{"formula": "ordered In₀.₅Al₀.₅As", "sg": "R3m", "xc": "r²SCAN+rVV10", "principal EFG component Vzz at the In site [×10²¹ V/m²]": 0.66, "In quadrupolar asymmetry parameter ηQ": 0.00, "magnitude of the In quadrupole coupling constant [MHz]": 12.3, "maximum indium nuclear quadrupole resonance (NQR) frequency [MHz]": 2.05, "principal EFG component Vzz at the Al site [×10²¹ V/m²]": -0.27, "Al quadrupolar asymmetry parameter ηQ": 0.00}
{"formula": "Ni₅SnGe", "sg": "P4/mmm", "xc": "DFT-r2SCAN", "principal EFG component Vzz at the Sn site [×10²¹ V/m²]": -3.28, "Sn quadrupolar asymmetry parameter ηQ": 0.00, "principal EFG component Vzz at the Ge site [×10²¹ V/m²]": 1.75, "Ge quadrupolar asymmetry parameter ηQ": 0.00, "magnitude of the Ge quadrupole coupling constant [MHz]": 8.30, "maximum germanium nuclear quadrupole resonance (NQR) frequency [MHz]": 1.38}
{"formula": "NbRhIn", "sg": "Immm", "xc": "DFT-r2SCAN", "principal EFG component Vzz at the In site [×10²¹ V/m²]": -6.35, "In quadrupolar asymmetry parameter ηQ": 0.54, "magnitude of the In quadrupole coupling constant [MHz]": 118, "maximum indium nuclear quadrupole resonance (NQR) frequency [MHz]": 19.3}
{"formula": "Sc5Rh4Ga", "sg": "P4/mmm", "xc": "DFT-r2SCAN", "principal EFG component Vzz at the Ga site [×10²¹ V/m²]": -0.62, "Ga quadrupolar asymmetry parameter ηQ": 0.00, "magnitude of the Ga quadrupole coupling constant [MHz]": 2.58, "maximum gallium nuclear quadrupole resonance (NQR) frequency [MHz]": 1.29}
{"formula": "CaNi₆As₄", "sg": "P6̄m2", "xc": "DFT-r2SCAN", "principal EFG component Vzz at the Ca site [×10²¹ V/m²]": -1.67, "Ca quadrupolar asymmetry parameter ηQ": 0.00, "magnitude of the Ca quadrupole coupling constant [MHz]": 1.65, "maximum calcium nuclear quadrupole resonance (NQR) frequency [MHz]": 0.353}
{"formula": "guanine (C₅H₅N₅O)", "sg": "P2₁/c", "xc": "r²SCAN+rVV10", "principal EFG component Vzz at the O site [×10²¹ V/m²]": -12.3, "O quadrupolar asymmetry parameter ηQ": 0.85, "magnitude of the O quadrupole coupling constant [MHz]": 7.63, "maximum oxygen nuclear quadrupole resonance (NQR) frequency [MHz]": 2.07}
{"formula": "Pr₂MgPtO₆", "sg": "P2₁/c", "xc": "DFT-r2SCAN", "principal EFG component Vzz at the Mg site [×10²¹ V/m²]": -0.21, "Mg quadrupolar asymmetry parameter ηQ": 0.55, "magnitude of the Mg quadrupole coupling constant [MHz]": 0.987, "maximum magnesium nuclear quadrupole resonance (NQR) frequency [MHz]": 0.281}
{"formula": "Sr2Pd3In2", "sg": "C2/m", "xc": "DFT-r2SCAN", "principal EFG component Vzz at the Sr site [×10²¹ V/m²]": 3.95, "Sr quadrupolar asymmetry parameter ηQ": 0.44, "magnitude of the Sr quadrupole coupling constant [MHz]": 29.2, "maximum strontium nuclear quadrupole resonance (NQR) frequency [MHz]": 4.78, "principal EFG component Vzz at the In site [×10²¹ V/m²]": -3.64, "In quadrupolar asymmetry parameter ηQ": 0.42}
{"formula": "PaMoO₅", "sg": "C2/c", "xc": "DFT-r2SCAN", "principal EFG component Vzz at the Mo site [×10²¹ V/m²]": -6.10, "Mo quadrupolar asymmetry parameter ηQ": 0.82, "magnitude of the Mo quadrupole coupling constant [MHz]": 3.24, "maximum molybdenum nuclear quadrupole resonance (NQR) frequency [MHz]": 0.883}
{"formula": "LiTl₂BSe₄", "sg": "I4̄", "xc": "r²SCAN+rVV10", "principal EFG component Vzz at the Li site [×10²¹ V/m²]": 0.126, "Li quadrupolar asymmetry parameter ηQ": 0.00, "magnitude of the Li quadrupole coupling constant [MHz]": 0.122, "maximum lithium nuclear quadrupole resonance (NQR) frequency [MHz]": 0.061, "principal EFG component Vzz at the B site [×10²¹ V/m²]": 0.08, "B quadrupolar asymmetry parameter ηQ": 0.00}
{"formula": "Cs₃K₂NaI₆", "sg": "C2/m", "xc": "r²SCAN+rVV10", "principal EFG component Vzz at the K site [×10²¹ V/m²]": 0.60, "K quadrupolar asymmetry parameter ηQ": 0.12, "magnitude of the K quadrupole coupling constant [MHz]": 0.869, "maximum potassium nuclear quadrupole resonance (NQR) frequency [MHz]": 0.435, "principal EFG component Vzz at the Na site [×10²¹ V/m²]": 0.104, "Na quadrupolar asymmetry parameter ηQ": 0.63}
{"formula": "Cu₂TiAl", "sg": "P6₃/mmc", "xc": "DFT-r2SCAN", "principal EFG component Vzz at the Cu site [×10²¹ V/m²]": -0.18, "Cu quadrupolar asymmetry parameter ηQ": 0.00, "magnitude of the Cu quadrupole coupling constant [MHz]": 0.980, "maximum copper nuclear quadrupole resonance (NQR) frequency [MHz]": 0.490, "principal EFG component Vzz at the Ti site [×10²¹ V/m²]": -2.09, "Ti quadrupolar asymmetry parameter ηQ": 0.00}